DFT results

At the DFT (PBEsol) level, a neutral C vacancy (site 4 of 5) in Hf2Zr2MoC5 (space group R3m) (30-atom cell, from the pure elements) shows a formation energy of -0.47 eV.
At the DFT (r2SCAN) level, a sulfur substitutional on selenium in Sc4BiTe2Se (space group P2/m, monoclinic) (1/4 substitution) shows a substitution energy of -0.61 eV.
At the hybrid DFT (HSE06) level, an ordered Mg0.5Zn0.5Te(100) slab (space group Pnma, orthorhombic) (d_slab = 11.2 Å) shows a calculated smallest direct gap of 2.116 eV.
At the DFT (r2SCAN) level, a Rb2PdH4(100) slab (space group I4/mmm, tetragonal) (d_slab = 6.0 Å) shows an electron affinity of 1.27 eV.
According to hybrid DFT (HSE06), a NbVB(100) slab (space group I4/mmm, tetragonal) (d_slab = 6.6 Å) has a density of states within about 0.2 eV of the Fermi level of 0.542 states/eV per atom.
At the DFT (r2SCAN) level, a (100) slab of ScGeO (≈7-Å-thick layer, indices in the ordered crystal's lattice basis) shows a density of states within about 0.2 eV of the Fermi level of 0.300 states/eV per atom.
At the DFT (PBEsol) level, a CoPt5(100) slab (space group Cmmm, orthorhombic) (d_slab = 7.7 Å) shows a density of states within about 0.2 eV of the Fermi level of 1.467 states/eV per atom, a spin polarisation near the Fermi level of -30.89 % and a largest spin moment on one atom of 2.138 μB.
At the DFT (r2SCAN) level, Cu2ZnGa2Se5 (space group Cm, monoclinic) shows an onset of strong absorption (10 per μm) of 1.940 eV, a reflectance at 589 nm of 29.12 %, a refractive index at 589 nm of 3.215, an extinction coefficient at 589 nm of 0.615, a refractive index at 193 nm of 2.179 and an extinction coefficient at 193 nm of 2.060.
According to PBEsol+SOC, a nanosheet of VTeI (space group P21/m, monoclinic) (1 monolayer) has a largest spin moment on one atom of 1.984 μB and a largest orbital moment on one atom, in size of 0.009 μB.
According to hybrid DFT (HSE06), a neutral vanadium-on-titanium antisite defect (site 2 of 3) in Ti3VSi2Ge2 (space group Pmmm, orthorhombic) (cell size N_atoms = 32) has a density of states within about 0.4 eV of the Fermi level of 0.419 states/eV per atom.
At the DFT (PBEsol) level, a NaAcTe2(11-20) slab (space group R-3m, rhombohedral) (d_slab = 9.4 Å) shows a surface energy of 0.57 J/m².
According to SCAN+rVV10, CaAuBiSe3 (space group P21/m) (remark: doubtful: the gap is so narrow that the bands may be crossed or inverted) has a calculated smallest direct gap of 0.018 eV.
According to mBEEF, U2N2Te (space group I4/mmm, tetragonal) (remark: doubtful: it includes the strain energy of another functional's geometry) has a formation energy of -1.25 eV per atom.
At the MACE-MPA-0 (machine-learned potential) level, SrCu2Se2 (space group P-3m1) shows a formation energy of -0.85 eV per atom.
At the DFT (r2SCAN) level, Au4Ag7Sb (space group C2/m) shows a volume of 18.0 Å³ per atom.
At the r²SCAN+rVV10 level, an iridium substitutional on ruthenium in TiRuNiAl (space group Pmmm, orthorhombic) (1/8 substitution) shows a density of states within about 0.4 eV of the Fermi level of 0.664 states/eV per atom.